{"formula": "half-Heusler HfPdSn", "case": "at 1 GPa", "xc": "r²SCANh", "calculated smallest direct gap [eV]": 2.004}